Calculated properties

AlMoO2(OH)2 [P21] was studied in HSE06, on the structure from r2SCAN+U, where its high-frequency dielectric constant ε_∞ equals 3.94.
Pd2AgHg [I4/mmm, tetragonal] was studied in PBEsol, where its shear modulus of elasticity equals 42 GPa and its Young's modulus (Y) equals 115 GPa.
ordered Ba0.5Ca0.5SnTeO6 [P312, trigonal] was studied in HSE06, where its calculated band-gap energy equals 4.62 eV.
Fe2Rh [I4/mmm, tetragonal] was studied in r2SCAN, where its E_form equals -0.19 eV atom⁻¹.